Simulation summary

Calculations on Liᵢ× in Ge₅Si₇ (P2, no. 3) (48-atom supercell, Ge-rich conditions) with DFT-r2SCAN yield an E_form of 0.3 eV.